First-principles data

When the reaction 1/2 I2(g) → I(surface) on clean Ir(100) surface after uptake of 10.2 I atoms/nm² (surface unit cell of 1.18 nm²) is calculated with RPBE//r2SCAN+rVV10 (remark: r2SCAN+rVV10 missed its lab check; a rebuilt layer, which a real surface needn't reach), the avg. reaction energy, zero to current coverage is -0.76 eV and the mean reaction energy between 6.8 nm⁻² and this coverage is 0.09 eV.

When the reaction HCl(g) → Cl(surface) + 1/2 H2(g) on Cl-adsorbed In0.5Ga0.5As(110) (θ = 1.4 Cl/nm², initially adsorbate-free surface) (surface unit cell of 1.46 nm²) is calculated with r2SCAN+rVV10 (remark: this method missed its lab check on metals; a rebuilt layer, which a real surface needn't reach; the alloy is an ordered stand-in), the avg. reaction energy, zero to current coverage is -0.83 eV.